Calculations on tetragonal Li₂LuScO₄ (lithium lutetium scandium oxide) in I4̄m2 with DD-r2SCANH with spin-orbit coupling yield a difference between the lowest direct and fundamental band gaps (E_dir − E_g) in DD-r2SCANH of 0.00 eV.
With DD-r2SCANH with spin-orbit coupling, we obtain for trigonal LuLiGe₂O₆ in P3̄1c a difference between the lowest direct and fundamental band gaps (E_dir − E_g) in DD-r2SCANH of 0.03 eV.